Calculated properties

compound  symmetry  case  theory  remark  isotropic ¹¹⁹Sn hyperfine coupling constant A_iso [MHz]  ¹¹⁹Sn dipolar hyperfine coupling T (A∥ = a_iso + 2T) [MHz]
rutile SnO2  No. 136  In replacing Sn (InSn), charge +1, spin 1, about C2v symmetry, nucleus: Sn with 6 O at 2.05 to 2.08 Å, 4.79 Å from the atom with the most spin, mean of 4 alike  DFT-HSE06  the isotropic part lacks core polarization  8.59  -0.46